Calculated properties

DFT-r2SCAN gives clinopyroxene O3SiZn an αa (300 K) of 23.0 ppm/°C, a b-axis CTE at room temperature of 17.7 ppm/°C and an αc(300 K) of 7.3 ppm/°C.